Calculated properties

* hexagonal La2O3 [P-3m1], F on O's site next to a vacancy of La, charge -3, spin 1/2, on the O site with 4 La at a mean 2.39 Å, about Cs symmetry, nucleus: La with 7 O at 2.35 to 2.80 Å, 3.76 Å from the atom with the most spin, mean of 2 alike: DFT-HSE06 (remark: hardly checked against measurements for such a metal; the orbital term is left out, and may be large; the isotropic part lacks core polarization) ¹³⁹La isotropic hyperfine coupling constant -10.9 MHz, anisotropic ¹³⁹La hyperfine coupling constant b (A∥ = a + 2b) 3.41 MHz